{"formula": "Ni5 Zn1", "sg": "Pmmn, orthorhombic", "xc": "r2SCAN meta-GGA", "net magnetic moment [μB/atom]": 0.43}
{"formula": "Co6 Ni5 Pt1", "sg": "Immm, orthorhombic", "xc": "r2SCAN meta-GGA", "net magnetic moment [μB/atom]": 1.27}
{"formula": "Hf4 Mn1 Pd15", "sg": "P4/mmm, tetragonal", "xc": "r2SCAN meta-GGA", "net magnetic moment [μB/atom]": 0.22}
{"formula": "Co4 Ge4 La1", "sg": "I4/m, tetragonal", "xc": "r2SCAN meta-GGA", "net magnetic moment [μB/atom]": 0.00}
{"formula": "Co1 Ir2 W1", "sg": "Amm2, orthorhombic", "xc": "r2SCAN meta-GGA", "net magnetic moment [μB/atom]": 0.00}
{"formula": "F6 Li1 Na1 U1", "sg": "P42nm, tetragonal", "xc": "r²SCAN+U", "net magnetic moment [μB/atom]": 0.22}
{"formula": "Sc2Ni3PtSi4", "sg": "P-4m2", "xc": "r2SCAN meta-GGA", "net magnetic moment [μB/atom]": 0.00}
{"formula": "Mg4ZrPt5", "sg": "P4/mmm", "xc": "r2SCAN meta-GGA", "net magnetic moment [μB/atom]": 0.00}